DFT results

crystal	system	theory	remark	binding energy (positive if bound) relative to interstitial F 0.2 Å into the monolayer MoS2 (Fermi level at the CBM of monolayer MoS2) [eV]
an S vacancy with added F near the interface of h-BN on monolayer MoS2	1.5 Å into the monolayer MoS2 from interface 1	r²SCAN+rVV10	one site in one model; includes a wider rearrangement of the stack; a broken-symmetry spin state; not checked against measurements	1.45